Simulation summary

## trigonal Fe$_9$MnN$_3$Ti$_2$ (P$\bar{3}$m1, no. 164)
RPBE results
remark: doubtful: it includes the strain energy of another functional's geometry
energy of mixing ΔE$_{mix}$ (reference states: MnFe$_3$N and TiFe$_3$N, both in space group Pm$\bar{3}$m): -48.92 meV atom⁻¹